Calculated properties

Formula, Space group, Theory, Remark, Result, measured
VRh, Pm-3m, r²SCAN, -, maximum magnetic moment on an individual atom 1.52 μ_B; magnetic polarization J 0.82 T; spin polarization ratio at the Fermi energy (absolute value) 77 %; E(lowest non-FM order) − E(FM) 13 meV per magnetic atom, -
Br2Cs3FFeI3, Pc, r2SCAN+U, -, maximum magnetic moment on an individual atom 3.67 μ_B; magnetic polarization J 0.00 T; E(lowest non-FM order) − E(FM) -10 meV per magnetic atom, -
F2RuS, P2_1/c, r2SCAN+rVV10, the magnetic order is undecided, maximum magnetic moment on an individual atom 1.09 μ_B; magnetic polarization J 0.10 T; spin polarization ratio at the Fermi energy (absolute value) 26 %; E(lowest non-FM order) − E(FM) -18 meV per magnetic atom, -
Co2FeGa, Fm-3m, r²SCAN, -, maximum magnetic moment on an individual atom 2.95 μ_B; magnetic polarization J 1.32 T; spin polarization ratio at the Fermi energy (absolute value) 6 %, saturation moment per atom = 1.29 μB
BaNb2Co2As4, P21/m, r²SCAN, the magnetic order is undecided, maximum magnetic moment on an individual atom 1.15 μ_B; magnetic polarization J 0.00 T; spin polarization ratio at the Fermi energy (absolute value) 0.00 %; E(lowest non-FM order) − E(FM) -2 meV per magnetic atom, -
half-Heusler PtSbTi, -, r2SCAN+rVV10, -, maximum magnetic moment on an individual atom 0.85 μ_B; magnetic polarization J 0.19 T; spin polarization ratio at the Fermi energy (absolute value) 98 %; E(lowest non-FM order) − E(FM) 42.4 meV per magnetic atom, -
Cu2Ni3S4, P-43m, r2SCAN+rVV10, -, maximum magnetic moment on an individual atom 0.65 μ_B; magnetic polarization J 0.07 T; spin polarization ratio at the Fermi energy (absolute value) 9 %; E(lowest non-FM order) − E(FM) -6 meV per magnetic atom, -
V4SiAs4, P4/mmm, r2SCAN+rVV10, -, maximum magnetic moment on an individual atom 1.39 μ_B; magnetic polarization J 0.00 T; spin polarization ratio at the Fermi energy (absolute value) 0.00 %, -
Fe4Ge4Nb4Ta, I4/m, r²SCAN, the magnetic order is undecided, maximum magnetic moment on an individual atom 2.76 μ_B; magnetic polarization J 0.64 T; spin polarization ratio at the Fermi energy (absolute value) 4 %; E(lowest non-FM order) − E(FM) 3 meV per magnetic atom, -
BO6Sn2V, P2_1, r2SCAN+rVV10, -, maximum magnetic moment on an individual atom 1.47 μ_B; magnetic polarization J 0.00 T; E(lowest non-FM order) − E(FM) -4 meV per magnetic atom, -
Pd3RhSe4, P2/m, r²SCAN, the magnetic order is undecided, maximum magnetic moment on an individual atom 0.29 μ_B; magnetic polarization J 0.03 T; spin polarization ratio at the Fermi energy (absolute value) 4 %, -
CoCr3CuTe6, P312, r²SCAN, -, maximum magnetic moment on an individual atom 3.42 μ_B; magnetic polarization J 0.47 T; spin polarization ratio at the Fermi energy (absolute value) 88 %; E(lowest non-FM order) − E(FM) 37 meV per magnetic atom, -
BaFe2O6Ti, Cm, r2SCAN+U, the magnetic order is undecided, maximum magnetic moment on an individual atom 3.93 μ_B; magnetic polarization J 0.12 T; E(lowest non-FM order) − E(FM) -179 meV per magnetic atom, -
AlCrGeSe5, P2_1/c, r2SCAN+rVV10, -, maximum magnetic moment on an individual atom 2.95 μ_B; magnetic polarization J 0.00 T; E(lowest non-FM order) − E(FM) -3 meV per magnetic atom, -
CoFeSe3, Pca2_1, r2SCAN+rVV10, the magnetic order is undecided, maximum magnetic moment on an individual atom 3.12 μ_B; magnetic polarization J 0.12 T; spin polarization ratio at the Fermi energy (absolute value) 93 %; E(lowest non-FM order) − E(FM) -155 meV per magnetic atom, -
BiKO6OsSc, R3, HSE, -, maximum magnetic moment on an individual atom 1.36 μ_B; magnetic polarization J 0.00 T; E(lowest non-FM order) − E(FM) -48 meV per magnetic atom, -